Simulation summary

* Al₄ScY₃(101) surface (space group P4/mmm), outermost layer Y, subsurface Y and, on the other side, outermost layer Al, subsurface Al: DFT (r2SCAN) γ_avg 1.48 J m⁻², mean surface stress (f_xx + f_yy)/2 (tension positive) 0.9 N/m
* NaYPO₄F (space group C2/m), Mg at the Y position (Mg_Y): DD-RSH-CAM (remark: further charges may be stable) (0/−) defect level above the top of the valence band 2.76 eV, (0/−) defect level below the bottom of the conduction band 7.22 eV
* Al₄Pt₃NiSr₂(100) surface (space group P-4m2), outermost layer SrPt₂Al₂, subsurface SrNiPtAl₂ and, on the other side, outermost layer SrNiPtAl₂, subsurface SrPt₂Al₂: DFT (r2SCAN) γ_avg 1.13 J m⁻², mean surface stress (f_xx + f_yy)/2 (tension positive) 1.0 N/m
* HgSTe (38.1% Te) (space group P3₂21), random substitutional alloy: r2SCAN+rVV10 mean Hg–S NN distance 2.41 Å, mean Hg–Te NN distance 2.67 Å
* chromium antimony triselenide(101) surface (space group Pnma), outermost layer Sb, subsurface half a layer of Se and Se: r2SCAN+rVV10 calculated surface bandgap E_g 0.39 eV
* sodium trihydrogen selenite(011) surface (space group P2₁/c), outermost layer H, subsurface Se, O, O and H, from the bulk band edges: DFT (r2SCAN) ionization energy 6.9 eV
* InZn₂AgTe₄ (space group I-42m), interstitial H (Hᵢ), under the most favorable growth conditions for the defect: r2SCAN+rVV10 with HSE06 band edges ΔE_f(q = +1) with the Fermi energy at the VBM 1.17 eV, ΔE_f(q = -1) with the Fermi energy at the VBM 2.89 eV
* SnFeF₄(101) surface (space group P-1), outermost layer F, subsurface Fe, from the bulk band edges: hybrid DFT (HSE06) ionization energy 5.5 eV
* AlInCu₂Se₄ (space group I-42m), Mg at the Cu position (Mg_Cu), under the most favorable growth conditions for the defect: r2SCAN with HSE06 band edges defect formation energy E^f for a mid-gap Fermi level 0.26 eV
* tungsten disulphide (space group P-6m2): hybrid DFT (HSE06) calculated monolayer band gap 2.34 eV
* InCuAgF₆(110) surface (space group C2/c), outermost layer CuF₂ (out of CuInF₃), subsurface F, InF (out of CuInF₃) and Ag₂F₄: DFT (r2SCAN) specific surface energy 0.5 J m⁻²
* Pb₂B₂O₅ (space group P1), F at the O position (F_O), at (0.9, 0.43, 0.41), Wyckoff 1a: r2SCAN with HSE06 band edges (remark: further charges may be stable) (+/−) defect level above the top of the valence band 3.07 eV, (+/−) defect level below the bottom of the conduction band 0.69 eV